{"formula": "ordered MgAl0.25Ga0.75AsO", "sg": "P1", "xc": "r²SCAN+D3(BJ)", "remark": "doubtful: it includes the strain energy of another functional's geometry", "mixing enthalpy with respect to Pca21 MgGaAsO and Pca21 MgAlAsO [meV atom⁻¹]": 0.602}
{"formula": "Mg2AlGaAs2O2", "sg": "Pc", "xc": "DFT (LDA)", "mixing enthalpy with respect to Pca21 MgGaAsO and Pca21 MgAlAsO [meV atom⁻¹]": 0.734, "hole effective mass m_h* harmonically averaged over directions [m0]": 1.165}